Calculated properties

With r2SCAN, we obtain for YCoTe (F-43m, #216) a ΔE_f of -0.71 eV per atom.
Calculations on hexagonal perovskite CsMgCl3 with PBE yield a ΔE_f of -2.01 eV per atom.
Calculations on Pd3B (Pnma, #62) with r2SCAN yield a ΔE_f of -0.27 eV per atom.
Calculations on Sr2LaAlO5 (I4/mcm, #140) with r2SCAN yield a ΔE_f of -3.27 eV per atom.